DFT results

DFT-r2SCAN predicts that the recoil ejection of MoF from the surface of initially bare Mo(110), then modified (added F: 4.8 per nm²) (kick along the outward normal to the group MoF as a whole with ligands that it shared with its neighbours, which has 10 Mo-Mo, 1 Mo-F and 2 F-Mo bonds to the surface and whose Mo lies 1.37 Å below the highest atom, 0.84 nm² cell at 0 K) has a mean Bader charge ⟨q_F⟩ of its bonding partners before the recoil of -0.72 e and a mean Bader charge ⟨q_Mo⟩ of its bonding partners before the recoil of 0.13 e.